Calculated properties

We ran r2SCAN+U on rhombohedral Pb4FeSb3O13 [R3m, rhombohedral] and found that its largest sphere-integrated spin magnetic moment is 4.05 μ_B.

We ran r²SCAN on RhIrO4 [Cmmm] and found that its largest sphere-integrated spin magnetic moment is 0.18 μ_B.